Calculated properties

Task: estimate the DFT (r2SCAN) result for cubic ScRh2Si (#225).
Answer: volume per atom 14.3 Å3/atom

Task: estimate the DFT (PBE) result for orthorhombic LaRh2Sn (#63).
Answer: heat of formation -0.61 eV per atom

Q: What does DFT (r2SCAN) give for tetragonal MoMn4SiB2 (#140)?
A: The maximum local magnetic moment is 2.79 μB, the J_s is 0.00 T, the absolute spin polarisation at the Fermi level is 0.0 % and the ferromagnetic stabilization energy relative to the lowest competing magnetic order is -6 meV per magnetic atom.

Task: estimate the r2SCAN+rVV10 result for tetragonal ordered Cs0.5Li0.5F (#129).
Answer: total magnetic moment per atom 0.00 μ_B/atom

Task: estimate the DFT (PBE) result for TiTaVO6 (P42nm).
Answer: total magnetic moment per atom 0.22 μ_B/atom

Task: estimate the an optimally tuned hybrid (PBE-based) result for vacancy-ordered double perovskite cesium hexabromopalladate(IV) (#225).
Answer: tuned short-range exact-exchange admixture 37.0 % and spread Ω of the Wannier function used in the optimal tuning 3.42 Å²

Q: What does DFT (r2SCAN) give for Li5Mg4Hg (C2/m)?
A: The mass density is 2.80 g/cm3, the energy relative to competing phases is 11 meV/atom, the cohesive energy (E_coh) is 1.66 eV per atom and the electronic DOS g(E_F) is 0.34 per eV per atom.

Task: estimate the DFT (r2SCAN) result for PdHg2Pb2 (P4/mnc) (no spin).
Answer: volume per atom 25.5 Å3/atom

Task: estimate the the learned potential PET-MAD, at its own relaxed structure and not DFT's result for triclinic copper molybdate (#2).
Answer: MLIP-relaxed volume 16.09 Å3/atom, formation energy ΔE_f with structures relaxed and evaluated by a machine-learned interatomic potential -1.560 eV per atom and machine-learned force field energy above the hull of competing phases at MLFF-optimised geometries 51 meV/atom

Q: What does r2SCAN+U give for monoclinic Cr3WO8 (#3)?
A: The maximum local magnetic moment is 2.35 μB, the J_s is 0.77 T and the ferromagnetic stabilization energy relative to the lowest competing magnetic order is 6.5 meV per magnetic atom.

Task: estimate the r2SCAN+U+rVV10 result for trigonal Mn3W2Br12 (#143).
Answer: volume per atom 28.0 Å3/atom

Task: estimate the r2SCANh result for Li7Ge2O6F3 (Cmc21).
Answer: heat of formation -2.48 eV per atom